{"compound": "Ru atom dissolved interstitially in amorphous GeSe", "system": "charge +3, Fermi level at mid-gap, mean over cells' lowest sites", "method": "r2SCAN meta-GGA", "remark": "not checked against measurements; a learned potential made the glass; charge or spin leaves the guest in some cells", "dissolution energy relative to bulk Ru [eV]": 0.50, "insertion energy relative to an isolated Ru atom [eV]": -5.77}
{"compound": "cubic Ru-Ti compound RuTi", "space_group": "Pm3̄m, #221", "system": "titanium-site magnesium", "method": "PBEsol on r2SCAN geometries", "remark": "not checked against measurements; may not be converged with the cell's size", "Mg impurity formation energy, referenced to bulk Mg and bulk Ti [eV]": 1.01}